DFT results

crystal & case & method & closest-contact distance between adsorbate Cl and surface F atoms not bonded to each other [Å] & maximum change in Si–Si bond length upon adsorption [Å] & largest change in d(Si–Cl) from the free to the adsorbed molecule [Å] \\
\hline
Si2Cl6 adsorbed on fluorinated α-Al2O3(0001), with 15.3 bridging F per nm² & coverage 0.73 per nm², intact & r²SCAN+rVV10 & 3.16 & 0.029 & 0.004 \\